DFT results

- TiAl₃ [I4/mmm], Cᵢ defect, in equilibrium with CH₄ and H₂ at 1 bar each, compound phases excluded: r2SCAN+rVV10 on rescaled r2SCAN geometries (remark: not checked against measurements; beyond the dilute limit, so only a formal value) log10 of the carbon solubility (atoms per host atom) at 800 °C -0.5
- TaN [P-6m2], Cᵢ defect, C kicks out one N and occupies its site, CH₄ and H₂ partial pressures of 1 bar each, neglecting compound formation: r2SCAN (remark: not checked against measurements) log10 of the carbon solubility (atoms per host atom) at 100 °C -87.8, log10 of the carbon solubility (atoms per host atom) at 400 °C -46.1, log10 of the carbon solubility (atoms per host atom) at 800 °C -26.5
- Ir [Fm-3m], bound vacancy–carbon pair, vacancies in thermal equilibrium, CH₄ and H₂ partial pressures of 1 bar each, neglecting compound formation: r2SCAN+rVV10 on rescaled r2SCAN geometries (remark: not checked against measurements) log10 of the carbon solubility (atoms per host atom) at 100 °C -51.8, log10 of the carbon solubility (atoms per host atom) at 400 °C -26.1, log10 of the carbon solubility (atoms per host atom) at 800 °C -13.9